{"compound": "Mo", "space_group": "Im3̄m", "system": "Rh solute", "method": "DFT (r2SCAN)", "remark": "this method missed its lab check on differences between solutes", "activation energy for vacancy-mediated diffusion at equilibrium, referenced to the most stable site [eV]": 3.88}